Calculated properties

orthorhombic LuSi (Cmcm, orthorhombic), interstitial Cl (Cl$_{\mathrm{i}}$); RPBE (remark: not checked against measurements); formation energy relative to the most stable Cl site in the extreme Lu-rich limit, where a native defect has zero formation energy 2.95 eV; formation energy relative to the most stable Cl site in the extreme Si-rich limit, where a native defect has zero formation energy 0.79 eV; formation energy above that of the most favorable Cl site, for chemical potentials at the middle of their allowed range 1.41 eV